First-principles data

With HSE06, we obtain for Ir₃Rh₃Pt₂Al₈ in Fmm2, orthorhombic (Fmm2 atomic arrangement with 57% mixed pairs) an average DOS within approximately ±0.4 eV of the Fermi level of 0.202 states/eV per atom. With rVV10, we obtain for NbWZr2S8 in P3m1 (at 1 GPa) an average DOS within approximately ±0.4 eV of the Fermi level of 0.360 states/eV per atom. With PBEsol, we obtain for AgCuHgSnSe₄ in Aem2, orthorhombic an average DOS within approximately ±0.4 eV of the Fermi level of 0.293 states/eV per atom and an energy relative to the ordered I4̄ structure of 48.02 meV per atom. Calculations on WPt2Al4 in R-3m with vdW-DF2 yield an average DOS within approximately ±0.4 eV of the Fermi level of 0.601 states/eV per atom. With vdW-DF-cx, we obtain for IrGe4 in P3121 (-1% uniaxial strain along [11-20]) an average DOS within approximately ±0.4 eV of the Fermi level of 0.234 states/eV per atom. With optB86b-vdW, we obtain for TaVPt2Se8 in P-1 an average DOS within approximately ±0.4 eV of the Fermi level of 0.480 states/eV per atom, an electron spin polarization in an energy window around E_F of 39.74 % and a maximum atom-resolved spin moment of 1.523 Bohr magnetons. With PBEsol, we obtain for MnPd₁₁ in Immm, orthorhombic (moments aligned ferromagnetically) an average DOS within approximately ±0.4 eV of the Fermi level of 1.456 states/eV per atom, an electron spin polarization in an energy window around E_F of 9.02 % and a maximum atom-resolved spin moment of 3.880 Bohr magnetons. Calculations on GeSn₁₀C₃ in R3m, rhombohedral with rev-vdW-DF2 yield an average DOS within approximately ±0.4 eV of the Fermi level of 0.373 states/eV per atom. Calculations on MnNi₂Al₃ in P4/mmm, tetragonal with TM (remark: doubtful) yield an average DOS within approximately ±0.4 eV of the Fermi level of 0.461 states/eV per atom, an electron spin polarization in an energy window around E_F of -5.87 % and a maximum atom-resolved spin moment of 2.423 Bohr magnetons. With PBEsol, we obtain for Mo4Cr3WMn4In4 in P-43m an average DOS within approximately ±0.4 eV of the Fermi level of 0.920 states/eV per atom, an electron spin polarization in an energy window around E_F of -40.34 % and a maximum atom-resolved spin moment of 1.461 Bohr magnetons. With r²SCAN, we obtain for Ir₈Li₃ZnGe₄ in I4/mmm, tetragonal an average DOS within approximately ±0.4 eV of the Fermi level of 0.209 states/eV per atom, a Hill-averaged shear modulus G_H of 91.21 GPa, a Young's modulus (Voigt–Reuss–Hill average) of 237.7 GPa, a stiffness matrix element C11 of 363.2 GPa, a stiffness matrix element C12 of 152.9 GPa and a stiffness matrix element C13 of 115.2 GPa. With TM, we obtain for FeNi₂B in Pnma, orthorhombic (ε_biax = +1.5% in the (001) plane) an average DOS within approximately ±0.4 eV of the Fermi level of 0.702 states/eV per atom, an electron spin polarization in an energy window around E_F of -45.70 % and a maximum atom-resolved spin moment of 2.461 Bohr magnetons. Calculations on Ta₂Mo₉ in C2/m, monoclinic (+2.25% [001]/[010] shear strain) with LDA yield an average DOS within approximately ±0.4 eV of the Fermi level of 0.536 states/eV per atom. Calculations on ScCo2C in P6222 (at 5 GPa) with LDA yield an average DOS within approximately ±0.4 eV of the Fermi level of 0.867 states/eV per atom. Calculations on V5Ge3 in P63/mcm (+1.5% biaxial strain in the (0001) plane) with r²SCAN (remark: doubtful) yield an average DOS within approximately ±0.4 eV of the Fermi level of 0.702 states/eV per atom, an electron spin polarization in an energy window around E_F of 18.75 %, a maximum atom-resolved spin moment of 1.232 Bohr magnetons, an E(ε) − E(0) of 7.359 meV per atom and an average in-plane stress (tensile positive) of 5.672 GPa. Calculations on Sr₂YO₃ in P3̄m1, trigonal (P3m1 atomic arrangement with 33% mixed pairs) with HISS+SOC yield an average DOS within approximately ±0.4 eV of the Fermi level of 0.203 states/eV per atom and an E_rel (reference: P3̄m1 ordering, 33% unlike pairs) of 0.000 meV per atom. Calculations on Al₆N₃As₂Sb in Cm, monoclinic with SOGGA (remark: doubtful) yield an average DOS within approximately ±0.4 eV of the Fermi level of 0.127 states/eV per atom. Calculations on La₄Ni₆Au₂SiGe₇ in I4̄2m, tetragonal with r2SCAN+rVV10 yield an average DOS within approximately ±0.4 eV of the Fermi level of 0.526 states/eV per atom. Calculations on Y₂NiPdAs₂ in Pmc2₁, orthorhombic (+1.6% strain applied along the [010] axis) with LDA yield an average DOS within approximately ±0.4 eV of the Fermi level of 0.424 states/eV per atom. With WC, we obtain for GeIn₄STe₆ in P3̄m1, trigonal (under biaxial strain of -3% in the (0001) plane, other dimensions fixed) an average DOS within approximately ±0.4 eV of the Fermi level of 0.343 states/eV per atom. With TPSS, we obtain for Al in R3̄m, rhombohedral an average DOS within approximately ±0.4 eV of the Fermi level of 0.230 states/eV per atom. Calculations on Ba₄NiBiO₈ in Cmmm, orthorhombic (uniaxial ε_[001] = +4.5%, ε_⊥ = 0) with r²SCAN yield an average DOS within approximately ±0.4 eV of the Fermi level of 0.184 states/eV per atom, an E(ε) − E(0) of 16.12 meV per atom and a uniaxial stress (+ tensile, − compressive) of 7.159 GPa. Calculations on Cu₆SiO₈ in F4̄3m, cubic with LDA yield an average DOS within approximately ±0.4 eV of the Fermi level of 0.834 states/eV per atom and a maximum atom-resolved spin moment of 0.000 Bohr magnetons. With rVV10, we obtain for VSn₄Te₁₀ in P3̄m1, trigonal (-2% strain applied along the [112̄0] axis) an average DOS within approximately ±0.4 eV of the Fermi level of 0.769 states/eV per atom, an electron spin polarization in an energy window around E_F of 20.84 %, a maximum atom-resolved spin moment of 1.950 Bohr magnetons, an E(ε) − E(0) of -0.003 meV per atom and a uniaxial stress (+ tensile, − compressive) of -0.176 GPa.